DFT results

Task: estimate the ωB97M-V/SMD//B3LYP-D4 with no outer waters result for [Ir(NH₂OH)(H₂O)₅]³⁺(aq) (octahedral, singlet, ligand bound by 1 amine N, protonated at O on N; ligand, in any protonation state: hydroxylamine).
Answer: Ir IAO atomic charge 1.36 e, IAO charge on the NH₂OH ligand 0.38 e, mean IAO fragment charge per aquo ligand 0.25 e and q_IAO(most positive H) 0.459 e

Q: What does ωB97M-V/SMD//B3LYP-D4 with no outer waters give for [Ir(H₂O)₆]³⁺(aq) (octahedrally coordinated, singlet spin state)?
A: The Ir IAO atomic charge is 1.42 e, the mean IAO fragment charge per aquo ligand is 0.26 e and the q_IAO(most positive H) is 0.458 e.